Computed values

crystal & symmetry & case & functional & result \\
\hline
LaRh5As2 & Immm & - & r2SCAN & phonon-limited resistivity at 300 K along the best direction in r2SCAN, with any correction for spin-orbit coupling 26.54 μΩ cm \\
Sc$_5$SeS$_5$ & #12 & - & r2SCAN & phonon-limited resistivity at 300 K along the best direction in r2SCAN, with any correction for spin-orbit coupling 26.04 μΩ cm; product of density and phonon-limited resistivity at 300 K 114.7 μΩ cm g/cm³ \\
Nb2Al & P42/mnm & - & r2SCAN & phonon-limited resistivity at 300 K along the best direction in r2SCAN, with any correction for spin-orbit coupling 118.95 μΩ cm \\
CaCuCd$_2$ & #63 & - & r2SCAN & phonon-limited resistivity at 300 K along the best direction in r2SCAN, with any correction for spin-orbit coupling 12.06 μΩ cm \\
V2PdN & P63/mmc & - & r2SCAN & phonon-limited resistivity at 300 K along the best direction in r2SCAN, with any correction for spin-orbit coupling 20.18 μΩ cm \\
YAlC & #63 & - & r2SCAN & phonon-limited resistivity at 300 K along the best direction in r2SCAN, with any correction for spin-orbit coupling 14.20 μΩ cm \\
ScTiN$_2$ & #141 & spin-orbit: if heavy & r2SCAN & phonon-limited resistivity at 300 K along the best direction in r2SCAN, with any correction for spin-orbit coupling 21.22 μΩ cm; ratio of the highest to the lowest resistivity by direction in r2SCAN, with any correction for spin-orbit coupling 1.30; phonon-limited resistivity at 77 K by Ziman's formula in r2SCAN, with any correction for spin-orbit coupling 1.56 μΩ cm; rise of the phonon-limited resistivity with temperature at 300 K 0.453 % per K; Drude lifetime of the electrons at 300 K in r2SCAN, with any correction for spin-orbit coupling 7.1 fs; plasma energy in r2SCAN, with any correction for spin-orbit coupling 5.48 eV \\
ZrTiC & #12 & - & r2SCAN & phonon-limited resistivity at 300 K along the best direction in r2SCAN, with any correction for spin-orbit coupling 28.15 μΩ cm \\